DFT results

[hybrid DFT (HSE06)] rhombohedral SnMo3Nb3Ge in R3, #146: calculated band gap = 0.00 eV
[WC] tetragonal LiGaCl4 (lithium tetrachlorogallate) in I-4, #82: calculated band gap = 4.52 eV
[TM] rhombohedral CrLaH6 in R-3m, #166: calculated band gap = 1.55 eV
[r²SCAN+SOC] orthorhombic FeZr2Hf4As2 in Amm2, #38: calculated band gap = 0.00 eV
[hybrid DFT (HSE06)] VTi3Te8 in R-3m: calculated band gap = 0.00 eV
[hybrid DFT (HSE06)] monoclinic Al5Cu2NiCo2 in Cm, #8, constrained to the Ru2NiCu2Al5 lattice: calculated band gap = 0.00 eV
[HLE17] PdSiSe3 in C2/m, -2% uniaxial strain along [100]: calculated band gap = 1.15 eV
[DFT-PBEsol] Sc2NiGaO6 in R3: calculated band gap = 0.00 eV
[DFT (r2SCAN)] rhombohedral SnNiIrZr in R3m, #160, +2.4% [11-20] uniaxial strain: calculated band gap = 0.00 eV
[HSEsol] rhombohedral Ir4P4Se3S in R3, #146: calculated band gap = 2.33 eV
[GW (G0W0@PBEsol)] ZnSnP2 in Aem2: calculated band gap = 1.06 eV; vs experiment: ZnSnP2 (chalcopyrite, I-42d): band gap = 1.45 eV
[PBEsol+SOC] cubic PtCo7 in Fm-3m, #225, ε_biax = +1% in the (001) plane: calculated band gap = 0.00 eV
[WC] monoclinic InSc2Y2N5 in C2/m, #12: calculated band gap = 0.88 eV
[hybrid DFT (HSE06)] orthorhombic CrFCl2 in Immm, #71, ε_biax = +1% in the (001) plane: calculated band gap = 3.33 eV
[WC] InGaPSb in P3m1: calculated band gap = 0.00 eV
[DD-r²SCANH] tetragonal BaZrO3 (BZO) in I4/mcm, #140, +4.5% [100]/[001] shear strain: calculated band gap = 5.40 eV; vs experiment: unstrained BaZrO3 (cubic perovskite, Pm-3m): band gap = 5.3 eV
[BEEF-vdW] WMo2TiSe8 in P3m1: calculated band gap = 0.00 eV
[DFT (r2SCAN)] hexagonal Co3Ti3GeSi2 in P-6, #174: calculated band gap = 0.00 eV
[HISS] hexagonal SnPdGd in P-62m, #189: calculated band gap = 0.00 eV
[hybrid DFT (HSE06)] rhombohedral Ga3InAs3P in R3m, #160: calculated band gap = 1.23 eV
[PBEsol+DMFT] orthorhombic MnIr5V2 in Amm2, #38: calculated band gap = 0.00 eV
[hybrid DFT (HSE06)] monoclinic AlLiCu4 in C2/m, #12: calculated band gap = 0.00 eV
[hybrid DFT (HSE06)] rhombohedral MoW4Nb2Ta in R-3m, #166: calculated band gap = 0.00 eV
[HSE12s] CsNa2Bi in R3m: calculated band gap = 0.26 eV